{"formula": "Rb2MgNp2S6", "sg": "C2/m", "xc": "r2SCAN+rVV10", "enthalpy of formation [eV per atom]": -1.75}
{"formula": "Y2MnNi4P3", "sg": "P-4m2", "xc": "r²SCAN", "enthalpy of formation [eV per atom]": -0.96}
{"formula": "Nb2TaGa2S6", "sg": "#155", "xc": "r2SCAN+rVV10", "enthalpy of formation [eV per atom]": -1.04}
{"formula": "Rh4YLa6", "sg": "#1", "xc": "r²SCAN", "enthalpy of formation [eV per atom]": -0.57}